Simulation summary

Within LDA on r2SCAN geometries, 1/3[2-1-10](0001) slip in hexagonal SiC (silicon carbide) (P6_3mc, No. 186) (4H polytype, shuffle plane, cut between adjacent bilayers) (remark: not checked against measurements) is found to have an unstable stacking fault energy γ_usf with relaxation only normal to the slip plane of 4001 mJ/m².
Within LDA on r2SCAN geometries, slip by 1/2[1-10] on (110) in TiN (Fm-3m) (remark: not checked against measurements) is found to have an unstable stacking fault energy γ_usf with relaxation only normal to the slip plane of 1667 mJ/m².
Slip by 1/2[1-10] on (111) in InAs (F-43m) (in the shuffle set) was studied in DFT (r2SCAN) (remark: not checked against measurements), where its unstable stacking fault energy γ_usf with relaxation only normal to the slip plane equals 869 mJ/m², its fractional slip displacement at the energy maximum, relaxed only along the plane normal equals 0.5 and its ideal shear strength (atoms relaxed only normal to the slip plane) equals 6.76 GPa.
1/2[1-10](111) slip in cubic Si (silicon) (Fd-3m, No. 227) (shuffle set, p = 10×10²⁰ cm⁻³) was studied in DFT (r2SCAN) (remark: not checked against measurements), where its unstable stacking fault energy γ_usf with relaxation only normal to the slip plane equals 1759 mJ/m², its fractional slip displacement at the energy maximum, relaxed only along the plane normal equals 0.5 and its ideal shear strength (atoms relaxed only normal to the slip plane) equals 16.15 GPa.